Relaxed structures from a DFT study of one O2 molecule on free-standing monolayer 1H-MoS2 with a vacancy of one Mo and three of its S neighbours (cut from the upper face)

They can include metastable forms, forms that only their symmetry keeps from distorting, and reference structures, such as a clean host or a free molecule. Many lattices were held, and may come from another functional. Learned potentials proposed many of the starting structures, and made any amorphous part.

A sheet (26 Mo, 2 O and 51 S atoms, net moment 2 μB), relaxed in r2SCAN+rVV10:
79
Lattice="14.2902 8.2505 0 -14.2902 8.2505 0 0 0 17" pbc="T T F"
S -3.19 1.889 5.759
S -1.598 4.641 5.791
S 1.659 4.611 5.835
S 9.513 7.385 5.794
S -11.07 10.095 5.844
S -3.122 12.833 5.837
S 0.054 12.861 5.845
S -7.958 4.641 5.908
S -4.775 4.623 5.879
S 4.799 4.628 5.878
S 7.968 4.622 5.866
S -9.551 7.375 5.887
S -6.345 7.366 5.886
S -3.173 7.372 5.867
S 0.024 7.361 5.861
S 3.208 7.376 5.876
S 6.361 7.382 5.871
S -7.909 10.124 5.877
S -4.745 10.109 5.876
S -1.569 10.104 5.875
S 1.612 10.108 5.875
S 4.782 10.132 5.887
S 7.94 10.144 5.88
S 3.167 12.904 5.888
S 0.084 1.638 6.25
S -1.33 15.682 6.264
Mo -1.582 2.804 7.263
Mo 11.112 8.292 7.264
Mo -4.73 2.779 7.417
Mo 1.665 2.824 7.379
Mo 4.795 2.794 7.432
Mo -3.162 5.534 7.417
Mo 0.024 5.498 7.39
Mo 3.206 5.547 7.437
Mo 6.384 5.55 7.428
Mo 9.584 5.552 7.394
Mo -11.104 8.336 7.439
Mo -7.927 8.292 7.437
Mo -4.751 8.281 7.442
Mo -1.573 8.268 7.424
Mo 1.611 8.273 7.43
Mo 4.785 8.295 7.444
Mo 7.959 8.293 7.42
Mo -6.32 11.041 7.433
Mo -3.16 11.023 7.437
Mo 0.021 11.019 7.43
Mo 3.187 11.039 7.437
Mo -1.57 13.714 7.385
Mo 1.559 13.769 7.442
Mo -6.348 5.541 7.452
Mo -9.56 5.566 7.458
Mo 6.359 11.048 7.453
S -13.101 7.612 8.294
S -3.01 1.786 8.899
S -1.55 4.537 8.92
S 9.629 7.397 8.922
S 3.152 1.896 8.998
S -7.951 4.639 9.009
S -4.734 4.604 8.985
S 1.588 4.602 8.974
S 4.8 4.628 8.991
S 7.996 4.645 8.97
S 0.016 7.325 8.966
S -9.567 7.432 9.002
S -6.344 7.374 9.007
S -3.154 7.35 8.99
S 3.197 7.37 9.001
S 6.388 7.379 8.994
S -7.911 10.132 8.991
S -4.743 10.117 9
S -1.565 10.098 8.989
S 1.602 10.104 8.989
S 4.774 10.128 9.008
S 7.979 10.12 8.987
S -3.15 12.892 8.978
S -0.021 12.883 8.998
S 3.112 12.889 9.003
O -1.45 15.393 10.63
O 12.708 8.196 11.241

A sheet (26 Mo, 2 O and 51 S atoms), relaxed in r2SCAN+rVV10:
79
Lattice="14.2902 8.2505 0 -14.2902 8.2505 0 0 0 17" pbc="T T F"
S -1.69 15.473 6.812
S -1.605 4.601 6.984
S 1.632 4.577 6.999
S 4.771 4.586 7.04
S -9.534 7.333 7.035
S -3.175 7.334 7.045
S 0.015 7.338 7.032
S 6.347 7.345 7.032
S 9.482 7.326 6.983
S 3.188 7.351 7.035
S 11.139 10.045 6.988
S -11.084 10.08 7
S -7.935 10.07 7.045
S -4.769 10.06 7.035
S -1.572 10.083 7.03
S 1.6 10.105 7.047
S 7.953 10.107 7.043
S -6.375 12.814 7.008
S -3.205 12.773 6.99
S 0.013 12.874 7.016
S 3.179 12.859 7.039
S -7.948 4.601 7.081
S -4.759 4.57 7.062
S -6.345 7.316 7.056
S 4.781 10.101 7.055
S 0.033 1.568 7.448
O -12.817 7.416 7.742
Mo -1.56 2.803 8.491
Mo 1.642 2.777 8.534
Mo 11.165 8.132 8.48
Mo -4.781 13.734 8.544
Mo -1.658 13.807 8.489
Mo 4.77 2.753 8.601
Mo -9.558 5.53 8.629
Mo -6.339 5.496 8.627
Mo -3.162 5.499 8.604
Mo 0.017 5.476 8.567
Mo 3.186 5.518 8.597
Mo 6.359 5.504 8.587
Mo -7.932 8.239 8.61
Mo -4.761 8.243 8.61
Mo -11.061 8.319 8.593
Mo -1.577 8.252 8.594
Mo 1.599 8.26 8.595
Mo 4.771 8.259 8.604
Mo 7.942 8.26 8.581
Mo -6.348 10.997 8.592
Mo -3.176 10.979 8.584
Mo -0.003 11.032 8.591
Mo 3.188 11.016 8.61
Mo 6.366 11.006 8.622
Mo 9.572 10.97 8.598
Mo 1.601 13.713 8.615
S -13.183 7.64 9.37
O -1.788 15.461 9.575
S -3.003 1.737 10.075
S -1.544 4.544 10.13
S 1.582 4.561 10.132
S 7.95 4.589 10.139
S 0.012 7.312 10.136
S 9.566 7.321 10.096
S -1.578 10.093 10.149
S -3.18 12.852 10.105
S -0.058 12.918 10.127
S 3.14 1.862 10.169
S -7.945 4.596 10.179
S -4.729 4.552 10.166
S 4.775 4.595 10.151
S -6.343 7.332 10.18
S -3.159 7.332 10.163
S 3.18 7.343 10.162
S 6.371 7.337 10.152
S -9.554 7.38 10.18
S -7.928 10.086 10.158
S -4.758 10.087 10.158
S 1.581 10.1 10.153
S 4.774 10.087 10.173
S 7.982 10.074 10.161
S 3.146 12.846 10.188

A sheet (26 Mo, 2 O and 51 S atoms, net moment 2 μB), relaxed in r2SCAN+rVV10:
79
Lattice="14.2902 8.2505 0 -14.2902 8.2505 0 0 0 17" pbc="T T F"
S 1.647 4.538 5.944
S -1.609 4.568 5.9
S 9.502 7.312 5.901
S 11.089 10.064 5.868
S -3.133 12.761 5.943
S 0.04 12.789 5.95
S -4.786 4.55 5.987
S 4.787 4.558 5.985
S -9.561 7.303 5.994
S -6.353 7.292 5.993
S -3.182 7.301 5.976
S 0.011 7.29 5.972
S 3.195 7.306 5.984
S 6.351 7.311 5.977
S -11.08 10.023 5.951
S -4.754 10.037 5.983
S -1.579 10.033 5.985
S 1.599 10.039 5.984
S -7.917 10.051 5.982
S 4.769 10.062 5.994
S 7.929 10.071 5.988
S -6.332 12.802 5.97
S 3.157 12.831 5.993
S 6.322 12.818 6.016
S 0.072 1.559 6.37
S -1.35 15.608 6.356
Mo -1.597 2.73 7.374
Mo 11.1 8.216 7.373
Mo 1.658 2.752 7.491
Mo 0.013 5.425 7.501
Mo -3.173 5.462 7.526
Mo 3.195 5.476 7.546
Mo 6.375 5.479 7.534
Mo -7.935 8.22 7.543
Mo -4.76 8.21 7.55
Mo -1.585 8.198 7.534
Mo 1.599 8.204 7.54
Mo 7.947 8.221 7.527
Mo -11.114 8.264 7.547
Mo -9.502 10.972 7.538
Mo -6.329 10.97 7.538
Mo -3.17 10.953 7.544
Mo 0.008 10.952 7.539
Mo 3.175 10.968 7.544
Mo 9.549 10.955 7.525
Mo -1.582 13.648 7.487
Mo -4.718 13.731 7.499
Mo 1.548 13.695 7.544
Mo -6.359 5.469 7.56
Mo 4.774 8.224 7.551
Mo 6.348 10.976 7.561
Mo 4.72 13.743 7.564
S 1.176 15.787 8.394
S -1.563 4.464 9.03
S 9.616 7.322 9.029
S 11.266 9.961 9.009
S 3.149 1.823 9.105
S -4.744 4.53 9.093
S 1.579 4.532 9.085
S 4.794 4.556 9.097
S -6.353 7.303 9.115
S -3.165 7.279 9.1
S 0.004 7.255 9.076
S 3.187 7.3 9.108
S 6.379 7.307 9.101
S -9.576 7.358 9.108
S -4.753 10.049 9.107
S -1.577 10.03 9.098
S 1.59 10.036 9.098
S 7.967 10.047 9.094
S -7.919 10.058 9.096
S 4.762 10.057 9.116
S -6.304 12.825 9.075
S -3.16 12.826 9.081
S -0.036 12.822 9.105
S 3.1 12.819 9.108
S 6.328 12.816 9.117
O 0.05 1.895 10.63
O -0.329 0.844 11.132

A sheet (26 Mo, 2 O and 51 S atoms, net moment 2 μB), relaxed in r2SCAN+rVV10:
79
Lattice="14.2902 8.2505 0 -14.2902 8.2505 0 0 0 17" pbc="T T F"
S -3.173 1.87 5.87
S -1.582 4.622 5.9
S 1.674 4.595 5.94
S 9.531 7.367 5.901
S -11.053 10.081 5.946
S -3.106 12.815 5.946
S -7.939 4.623 6.014
S -4.756 4.604 5.987
S 4.814 4.612 5.982
S -6.325 7.347 5.992
S 0.038 7.344 5.969
S -9.53 7.358 5.989
S -3.155 7.354 5.976
S 3.222 7.36 5.982
S 6.377 7.365 5.975
S -7.891 10.107 5.981
S -4.727 10.089 5.982
S -1.552 10.086 5.985
S 1.627 10.093 5.983
S 4.798 10.116 5.993
S 7.958 10.128 5.987
S 0.067 12.843 5.953
S -6.304 12.856 5.971
S 3.184 12.887 5.994
S 0.099 1.624 6.351
S -1.314 15.667 6.377
Mo -1.566 2.785 7.373
Mo 11.127 8.274 7.377
Mo -4.713 2.761 7.526
Mo 1.681 2.807 7.482
Mo 4.812 2.778 7.535
Mo -3.145 5.515 7.526
Mo 0.04 5.48 7.497
Mo 3.222 5.53 7.543
Mo 6.401 5.532 7.532
Mo -11.084 8.32 7.539
Mo -7.909 8.275 7.541
Mo -4.733 8.263 7.549
Mo -1.556 8.25 7.533
Mo 1.627 8.257 7.538
Mo 4.801 8.278 7.549
Mo 7.974 8.275 7.525
Mo -6.303 11.023 7.538
Mo -3.144 11.004 7.545
Mo 0.036 11.004 7.539
Mo 3.204 11.023 7.544
Mo -1.555 13.697 7.494
Mo -4.691 13.786 7.501
Mo 1.575 13.75 7.547
Mo -6.33 5.523 7.559
Mo -9.542 5.55 7.562
Mo 6.376 11.031 7.56
S -13.084 7.598 8.381
S -2.992 1.769 9.012
S -1.532 4.519 9.029
S 9.64 7.379 9.03
S 3.169 1.878 9.1
S -7.934 4.622 9.115
S -4.717 4.586 9.094
S 1.604 4.583 9.079
S 4.817 4.61 9.095
S 8.012 4.628 9.075
S -3.137 7.332 9.099
S 0.033 7.306 9.074
S -9.55 7.416 9.105
S -6.328 7.357 9.113
S 3.213 7.353 9.107
S 6.404 7.361 9.098
S -7.895 10.115 9.095
S -4.728 10.099 9.108
S -1.549 10.081 9.098
S 1.619 10.088 9.097
S 4.79 10.111 9.115
S 7.994 10.101 9.094
S -3.135 12.873 9.085
S -0.005 12.872 9.108
S 3.131 12.874 9.109
O -1.704 15.485 10.746
O -0.689 16.055 11.13
